Calculated properties

ωB97M-V/SMD//B3LYP-D4 with 12 explicit outer waters gives the complexation reaction [Co(C₂H₃O₂)₂(H₂O)₄] + C₂H₃O₂⁻ → [Co(C₂H₃O₂)₃(H₂O)₃]⁻ + H₂O in water (ligand, in any protonation state: acetate) (remark: this method missed its lab check; the method's mean absolute error on like measurements is 2.5 log units) a log10 of the binding constant at 25 °C of 1.6 and a standard Gibbs energy of reaction at 25 °C of -9.0 kJ/mol.

r2SCAN on HSE06 geometries gives Te_O in m-zirconia (q = -1, S = 1/2, 3-fold coordinated O site with a mean Zr–O distance of 2.09 Å, approximate C1 symmetry) a net spin on all the O atoms of 0.27 electrons, a net spin on all the Te atoms of 0.01 electrons and a net spin on all the Zr atoms of 0.72 electrons.

r2SCAN + Landauer transport predicts that the (437̄1) twinning boundary in the WC-type phase of TaN (remark: this method missed its lab check on pure metals' clean boundaries; a lower structure may exist; sensitive to the cell, as the crystal has few channels) has a specific resistance of 158 fΩ m², a mean electron reflection probability of 84.6 % and a Landauer conductance per area of 0.005337 ×10¹⁵ S/m².

HSE06 + transition-state theory with r2SCAN prefactors predicts that interstitial H in amorphous In-Ga-Sn-Zn oxide (In:Ga:Sn:Zn = 2:1:1:2) (145-atom sample no. 1) (remark: a learned potential made the glass; the activation energy is too high, to judge by measurements on In-Ga-Zn oxides) has a log10 of the defect's diffusivity in cm²/s (charge +1, at 100 °C) of -19.3, a log10 of the defect's diffusivity in cm²/s (charge +1, at 200 °C) of -15.5, a log10 of the defect's diffusivity in cm²/s (charge +1, at 300 °C) of -13.0 and a log10 of the defect's diffusivity in cm²/s (charge +1, at 400 °C) of -11.2.

r2SCAN ΔSCF on r2SCAN+rVV10 geometries gives an F atom (bonded to Ga of the surface) of reacted SF6 (split into F3S (with no bond to the surface), F (on In), F (on As) and F (on Ga)) on clean In₀.₅Ga₀.₅As(110) (areal coverage of 0.69 per square nanometer) (remark: not checked against measurements; the alloy is an ordered stand-in; other products may be lower) a core-level F 1s binding-energy shift (relative to F bonded to S in gaseous SF6) of -5.89 eV, an initial-state part of the F 1s shift (relative to F bonded to S in gaseous SF6) of -2.71 eV and a final-state (screening) part of the F 1s shift (relative to F bonded to S in gaseous SF6) of -3.18 eV.

ωB97M-V//ωB97X-D3(BJ) predicts that gaseous AlCl(hmds) (name: (bis(trimethylsilyl)amido)chloroaluminium) (remark: not checked against measurements) has an adiabatic electron affinity of 2.01 eV.

r²SCAN predicts that an O atom (bonded to 1 In, 1 Ga and 2 Zn; 2.91 Å from the defect) at an O vacancy holding one H (charge +1; as H on metal; the missing O was bonded to 2 Ga and 1 Zn; nearest metals Ga at 1.7 Å, Zn at 2.1 Å, Ga at 2.4 Å, Zn at 3.5 Å and Zn at 3.6 Å) in amorphous indium gallium zinc oxide with an atomic ratio of In:Ga:Zn = 1:1:2 (remark: such values missed their lab check; a learned potential made the glass) has a quadrupole coupling C_Q of ¹⁷O of 3.29 MHz and a field-gradient asymmetry η of 0.56.

rev-vdW-DF2 predicts that Hf(cyclo[CCHCHCHCH])(CH3)2Cp adsorbed on Si-terminated HfSi(210) (axes b < c < a) (remark: an adsorbate's ring lies on the surface, and has nearly left its metal) has a longest C-C bond length within the adsorbate of 1.46 Å.

B2GP-PLYP-D3(BJ)//ωB97X-D3(BJ) gives the gas-phase dissociative electron attachment e⁻ + La(OH)(OEt)2 → La(OH)(OEt)⁻ + OEt (remark: not checked against measurements; a structure keeps a stray imaginary mode) a thermochemical threshold energy at 0 K of 4.03 eV.

CCSD(T)//ωB97X-D3(BJ) predicts that the gas-phase conversion of NiHCl to NiH₂ via protonolysis by H₂ with release of HCl (remark: the same calculation in ωB97M-V missed its lab check on transition metals' reaction enthalpies; a large T1 diagnostic; a ground state's spin is unsure) has a reaction enthalpy at 298 K of 142.8 kJ/mol.

r²SCAN gives Cuᵢ–La_Hf in baddeleyite-type hafnium oxide (in the q = 0 charge state) a Bader charge of O (mean over 2 atoms 1.6 Å from the defect's centre) of -1.29 e, a Bader charge of O (one atom 2.4 Å from the defect's centre) of -1.29 e, a Bader charge of O (one atom 2.6 Å from the defect's centre) of -1.35 e, a Bader charge of O (one atom 2.7 Å from the defect's centre) of -1.35 e, a Bader charge of Hf (one atom 2.7 Å from the defect's centre) of 2.61 e and a Bader charge of Hf (one atom 2.8 Å from the defect's centre) of 2.60 e.

r²SCAN gives an O atom (bonded to 2 In and 1 Ga; 3.16 Å from the defect) at interstitial H (charge +1; as a hydroxyl; nearest metals Ga at 2.3 Å, In at 2.5 Å, Zn at 2.5 Å, In at 2.8 Å and In at 3.4 Å) in am-InGaZnO₄ (remark: such values missed their lab check; a learned potential made the glass; includes a lasting rearrangement of the glass) a quadrupole coupling C_Q of ¹⁷O of -5.02 MHz and a field-gradient asymmetry η of 0.63.

r²SCAN predicts that an In atom (bonded to 5 O; 3.23 Å from the defect) at an O vacancy with one H 3.3 Å away (charge -1; as H on metal; the missing O was bonded to 2 Ga and 1 Zn; the metals nearest to the vacant site are In at 1.5 Å, Ga at 1.8 Å, Zn at 2.1 Å, In at 3.2 Å and Ga at 3.3 Å) in amorphous In-Ga-Zn oxide (In:Ga:Zn = 1:2:1) (remark: such values missed their lab check, which had only other elements; a learned potential made the glass; metals trap two of the electrons, and in HSE06 such forms are almost never as stable as charge +1) has a quadrupole coupling C_Q of ¹¹⁵In of 240 MHz and a field-gradient asymmetry η of 0.28.

CCSD(T)//ωB97X-D3(BJ) gives the gas-phase electron-impact dissociative ionization MgH(NiPr₂) + e⁻ → H⁺ + Mg(NiPr₂) + 2e⁻ (remark: not checked against measurements) a thermochemical threshold energy at 0 K of 16.63 eV.

optB88-vdW//rev-vdW-DF2 gives the Si₃H₈* → SiH₃SiHSiH₃* + H* elementary reaction on Si-terminated CoSi₂ ((111) facet) with 4.0 cyclopentadienyl groups per nm² preadsorbed (in-plane cell area 1.49 nm²) (remark: the same calculation in rev-vdW-DF2 missed its lab check on clean surfaces' barriers; the layer has a lower arrangement that the search missed; the barrier may be too high, as the path starts above the reactants' lowest state) an activation barrier from the adsorbed reactant of 1.45 eV and an energy of the transition state relative to the gas-phase reactant of 0.72 eV.

TASK gives interstitial H near the interface of amorphous Al2O3 on monolayer MoS2 (0.3 Å into the monolayer MoS2 from interface 2, bonded to 1 O at charge +1, bonded to 1 S at charge -1) (remark: one site in one model; one charge is only metastable; the same calculation in HSE06 missed its lab check) a transition level above valence band of monolayer MoS2 (0/-1) of 1.88 eV.